Simulation summary

α-cristobalite SiO2(101) with 4.9 single silanols per nm², band of the O-H stretch of hydrogen-bonded OH bonded to Si (2 modes per cell) at the reacting site before the step Hf-O-H* + SiH(NMe2)3 → Hf-O-SiH(NMe2)2* + HNMe2 (earlier: HfCl4 binds at O-H and loses Cl as HCl, then H2O replaces the grafted group's Cl with OH, releasing HCl (three times)), 1.6 nm² cell by r2SCAN+rVV10 (remark: not checked against measurements) => infrared intensity (per cell, field normal to the surface) 440 km/mol